Task: estimate the r2SCAN result for Y4As3Se (Pm-3m).
Answer: net magnetic moment μ 0.00 Bohr magnetons per atom

Q: What does r2SCAN+rVV10 give for monoclinic ZnOHBr (P21)?
A: The net magnetic moment μ is 0.00 Bohr magnetons per atom.